Simulation summary

| compound | symmetry | system | method | E_vac − E_CBM [eV] |
|---|---|---|---|---|
| monoclinic Au3F8 | P21/c, monoclinic | (010)-oriented surface, top layer F, then Au, from the bulk band edges | HSE | 6.79 |
| α-dimagnesium tricarbide | - | (110)-oriented surface, top layer Mg, then C, from the bulk band edges | r²SCAN | 1.40 |